At the HSE level, the LiAg₃Cl₄ (100) surface [No. 121] (8.7 Å film) shows a calculated band gap of 3.5 eV.
According to HSE06+D3, a 2D slab of SiSSe [No. 14] (2 layers) has a calculated band gap of 4.0 eV.
At the HSE level, a (110) thin film of TiRu₂Si (about 15 Å thick, with Ge for the outermost Si) shows a calculated band gap of 0.0 eV.
At the GGA-PBEsol level, the In₂Ga₃As₂Sb₃ (100) surface [No. 44] (8.6 Å film) shows a calculated band gap of 0.4 eV.
At the HSE level, a (110) thin film of Cs₂Rh₂NiS₄ (about 8 Å thick (on the ordered crystal's own axes), with Se for the outermost S) shows a calculated band gap of 0.0 eV.
At the HSE level, the (101) surface of PtIn2 [I4/mcm] (6.4 Å film) shows a calculated band gap of 0.0 eV.
At the B3PW91 level, 3R-WS₂ shows a calculated band gap of 2.0 eV. Experiment gives it an optical gap of 2.07 eV (3R).
At the HSE level, KInTe₂ [No. 140] shows a calculated band gap of 1.8 eV.